SnO(CO₃) in Amm2 by r2SCAN+rVV10 → net moment 0.00 μB/atom